First-principles data

According to r²SCAN+rVV10, Ba2YBi2 (space group Ibam) has a nearest neighbours (Y–Bi) of 3.11 Å and a nearest neighbours (Ba–Bi) of 3.52 Å.

According to r²SCAN, La$_6$MgNi$_2$ (space group Immm) has a nearest neighbours (La–Ni) of 2.57 Å, a nearest neighbours (Mg–Ni) of 3.00 Å and a nearest neighbours (La–Mg) of 3.21 Å.

According to r²SCAN, As$_4$AuLa$_2$Pt$_3$ (space group P$\bar{4}$m2) has a nearest neighbours (Pt–As) of 2.48 Å, a nearest neighbours (Au–As) of 2.63 Å and a nearest neighbours (La–As) of 3.33 Å.

At the r²SCAN level, NbAuZnGa (space group Pmmm) shows a nearest neighbours (Au–Zn) of 2.75 Å and a nearest neighbours (Nb–Ga) of 2.75 Å.

At the r²SCAN level, SrSc4 (space group I4/mmm) shows a nearest neighbours (Sc–Sc) of 3.18 Å and a nearest neighbours (Sr–Sr) of 3.53 Å.

At the r²SCAN level, Y4MgAg2Zn (space group R-3m) shows a nearest neighbours (Y–Zn) of 3.01 Å, a nearest neighbours (Y–Ag) of 3.07 Å and a nearest neighbours (Y–Mg) of 3.22 Å.

At the r²SCAN+rVV10 level, Sn3AsSe6 (space group P21/m) shows a nearest neighbours (As–Se) of 2.64 Å and a nearest neighbours (Sn–Se) of 2.72 Å.

According to r²SCAN, Ru$_2$Sc$_2$Y (space group P4/mbm) has a nearest neighbours (Sc–Ru) of 2.75 Å and a nearest neighbours (Y–Ru) of 2.90 Å.

At the r²SCAN level, TiV2Ni9 (space group P4/mmm) shows a nearest neighbours (Ni–Ni) of 2.49 Å, a nearest neighbours (V–Ni) of 2.49 Å and a nearest neighbours (Ti–Ni) of 2.51 Å.

At the r²SCAN level, CaMnOS (space group P6$_3$mc) shows a nearest neighbours (Mn–O) of 1.93 Å, a nearest neighbours (Ca–O) of 2.30 Å and a nearest neighbours (Mn–S) of 2.41 Å.

At the r²SCAN level, AgCa$_4$Rh$_2$ (space group I4/mmm) shows a nearest neighbours (Ca–Ag) of 3.02 Å and a nearest neighbours (Ca–Rh) of 3.02 Å.

At the r²SCAN level, Ag$_4$Ca$_3$Si$_2$ (space group C2/m) shows a nearest neighbours (Ag–Si) of 2.49 Å and a nearest neighbours (Ca–Ag) of 3.11 Å.

At the r²SCAN level, epsilon-FeSi shows a nearest neighbours (Fe–Si) of 2.27 Å.

At the r²SCAN level, Rh$_5$Ti$_4$Zn (space group P4/mmm) shows a nearest neighbours (Ti–Rh) of 2.60 Å and a nearest neighbours (Rh–Zn) of 2.66 Å.

According to r²SCAN, HfNb3Ru4 (space group Pmmm) has a nearest neighbours (Nb–Ru) of 2.70 Å and a nearest neighbours (Hf–Ru) of 2.74 Å.

At the r²SCAN+U level, CuCoIrO6 (space group P31c) shows a nearest neighbours (Co–O) of 1.88 Å, a nearest neighbours (Ir–O) of 1.89 Å and a nearest neighbours (Cu–O) of 1.99 Å.

According to r²SCAN, Ba$_2$PPd$_6$Zn (space group R$\bar{3}$m) has a nearest neighbours (Pd–P) of 2.34 Å, a nearest neighbours (Pd–Zn) of 2.56 Å and a nearest neighbours (Ba–Pd) of 3.36 Å.

At the r²SCAN level, AlCs$_2$F$_6$ (space group Fm$\bar{3}$m) shows a nearest neighbours (Al–F) of 1.80 Å and a nearest neighbours (Cs–F) of 3.20 Å.

According to r²SCAN, Y6MgZn2 (space group Immm) has a nearest neighbours (Zn–Zn) of 2.51 Å, a nearest neighbours (Y–Zn) of 2.90 Å and a nearest neighbours (Y–Mg) of 3.18 Å.

At the r²SCAN level, Ba$_3$Cl$_2$Dy$_2$O$_5$ (space group I4/mmm) shows a nearest neighbours (Dy–O) of 2.13 Å, a nearest neighbours (Ba–O) of 2.74 Å and a nearest neighbours (Dy–Cl) of 2.99 Å.

At the r²SCAN+rVV10 level, BaCl$_6$CsY (space group P$\bar{3}$1c) shows a nearest neighbours (Y–Cl) of 2.64 Å, a nearest neighbours (Ba–Cl) of 3.06 Å and a nearest neighbours (Cs–Cl) of 3.42 Å.

At the r²SCAN level, LaCoZr2N4 (space group Cmcm) shows a nearest neighbours (Co–N) of 1.93 Å, a nearest neighbours (Zr–N) of 2.14 Å and a nearest neighbours (La–N) of 2.47 Å.

According to r²SCAN, CaIr$_2$LaZn (space group Imm2) has a nearest neighbours (Ir–Zn) of 2.62 Å, a nearest neighbours (La–Ir) of 3.01 Å and a nearest neighbours (Ca–Ir) of 3.02 Å.

According to r²SCAN+U+rVV10, BrCl$_5$Mn$_2$ (space group Amm2) has a nearest neighbours (Mn–Cl) of 2.40 Å and a nearest neighbours (Mn–Br) of 2.55 Å.